First-principles data

PBEsol run on cubic Sn3SiC4 (P-43m), (001) biaxial strain, ε = +0.75% finished: softest optical mode frequency at q = 0 (negative if unstable) = 137.7 cm⁻¹, average electronic part of the relative permittivity = 9.354, long-wavelength refractive index n∞ averaged over polarisation directions = 3.058